With DFT (r2SCAN), we obtain for trigonal Cd3 La2 Y1 (space group P3̄m1) a crystal density of 6.702 g cm⁻³, a nearest-neighbor distance averaged over all atoms of 3.294 Å, a lattice parameter a of 5.482 Å, a unit-cell parameter c of 6.701 Å, an average distance from La to its 8 nearest neighbors of 3.355 Å and an average distance from Y to its 8 nearest neighbors of 3.357 Å.

Calculations on tetragonal Ca2 F2 S1 (space group I4/mmm) with hybrid DFT (HSE06) yield a crystal density of 3.001 g cm⁻³, a nearest-neighbor distance averaged over all atoms of 2.460 Å and an average distance from S to its 20 nearest neighbors of 3.402 Å.

Calculations on rhombohedral Ba1 Cl6 Ir1 (space group R3̄m) with DFT (r2SCAN) yield a crystal density of 4.386 g cm⁻³, a nearest-neighbor distance averaged over all atoms of 2.442 Å, a lattice parameter a of 9.340 Å, a unit-cell parameter c of 8.151 Å and a mean first-shell distance ⟨R⟩ for the Cl site of 2.322 Å.

Calculations on tetragonal Fe2 Ni3 Pd1 (space group P4/mmm) with DFT (PBEsol) yield a crystal density of 9.531 g cm⁻³, a nearest-neighbor distance averaged over all atoms of 2.480 Å, a lattice parameter a of 2.545 Å, a unit-cell parameter c of 10.60 Å and a mean distance between the palladium site and the 12 closest atoms of 2.599 Å.

Calculations on rocksalt tin selenide with DFT (PBEsol) yield a crystal density of 6.250 g cm⁻³, a nearest-neighbor distance averaged over all atoms of 2.972 Å, a lattice parameter a of 5.945 Å and a mean distance between the selenium site and the 6 closest atoms of 2.972 Å. In the lab, it shows a = 6.02 Å (halite, 298 K). In the lab, SnSe (orthorhombic, Pnma) shows a density of 6.179 g/cm³ (300 K).

Calculations on orthorhombic Hg3 K3 Rb3 Se2 Te1 (space group Imm2) with DFT (r2SCAN) yield a crystal density of 5.016 g cm⁻³, a nearest-neighbor distance averaged over all atoms of 3.496 Å, a lattice parameter a of 5.806 Å, a lattice parameter b of 17.42 Å, a unit-cell parameter c of 8.252 Å and an average distance from Te to its 8 nearest neighbors of 3.672 Å.

With DFT (r2SCAN), we obtain for monoclinic As2 In5 N3 (space group C2) a crystal density of 6.418 g cm⁻³, a nearest-neighbor distance averaged over all atoms of 2.272 Å, a lattice parameter a of 11.95 Å, a lattice parameter b of 5.445 Å, a unit-cell parameter c of 8.488 Å and a β angle of the conventional unit cell of 134.1 degrees.

Calculations on trigonal B2 Ba4 Br1 Cl1 O6 (space group P3m1) with hybrid DFT (HSE06) yield a crystal density of 4.513 g cm⁻³, a nearest-neighbor distance averaged over all atoms of 2.034 Å, a lattice parameter a of 5.503 Å, a unit-cell parameter c of 10.98 Å, an average distance from Br to its 5 nearest neighbors of 3.364 Å and an average distance from Cl to its 5 nearest neighbors of 3.341 Å.

Calculations on hexagonal Rh1 Sc1 Si1 (space group P6̄2m) with DFT (r2SCAN) yield a crystal density of 6.208 g cm⁻³, a nearest-neighbor distance averaged over all atoms of 2.573 Å, a lattice parameter a of 6.578 Å, a unit-cell parameter c of 3.767 Å and a mean distance between the rhodium site and the 4 closest atoms of 2.506 Å.

With DFT (r2SCAN), we obtain for monoclinic C3 Hf2 N1 Ti4 (space group C2) a crystal density of 7.672 g cm⁻³, a nearest-neighbor distance averaged over all atoms of 2.138 Å, a lattice parameter a of 5.283 Å, a lattice parameter b of 9.683 Å, a unit-cell parameter c of 5.282 Å and a β angle of the conventional unit cell of 106.5 degrees.

Calculations on Ag3PS4 (space group I-42m) with DFT (r2SCAN) yield a crystal density of 4.617 g cm⁻³, a nearest-neighbor distance averaged over all atoms of 2.248 Å, a lattice parameter a of 5.667 Å, a unit-cell parameter c of 10.81 Å and a mean distance between the silver site and the 4 closest atoms of 2.557 Å.

With DFT (r2SCAN), we obtain for tetragonal strontium orthosilicate (space group I4/mmm) a crystal density of 5.285 g cm⁻³, a nearest-neighbor distance averaged over all atoms of 2.028 Å, a lattice parameter a of 3.705 Å, a unit-cell parameter c of 12.24 Å and a mean distance between the silicon site and the 6 closest atoms of 1.833 Å. Experiment gives Sr2SiO4 (phase not stated) a density of 4.506 g/cm³.

With DFT (r2SCAN), we obtain for BaCaMo2O8 (space group I-4) a crystal density of 4.617 g cm⁻³, a nearest-neighbor distance averaged over all atoms of 1.915 Å, a lattice parameter a of 5.449 Å, a unit-cell parameter c of 12.05 Å, an average distance from Ca to its 8 nearest neighbors of 2.553 Å and an average distance from Ba to its 8 nearest neighbors of 2.689 Å.

With DFT (r2SCAN), we obtain for Zr6PtCu (space group Pm-3) a crystal density of 8.304 g cm⁻³, a nearest-neighbor distance averaged over all atoms of 2.790 Å, a lattice parameter a of 5.442 Å and a mean distance between the copper site and the 12 closest atoms of 3.046 Å.

With DFT (r2SCAN), we obtain for tetragonal Hf1 N6 Ti4 V1 (space group P4/mmm) a crystal density of 7.144 g cm⁻³, a nearest-neighbor distance averaged over all atoms of 2.081 Å, a lattice parameter a of 3.026 Å, a unit-cell parameter c of 12.81 Å and a mean distance between the vanadium site and the 6 closest atoms of 2.116 Å.

Calculations on tetragonal Os3 V2 (space group I4/mmm) with DFT (r2SCAN) yield a crystal density of 16.19 g cm⁻³, a nearest-neighbor distance averaged over all atoms of 2.529 Å, a lattice parameter a of 2.991 Å, a unit-cell parameter c of 15.42 Å and a mean first-shell distance ⟨R⟩ for the Os site of 2.673 Å.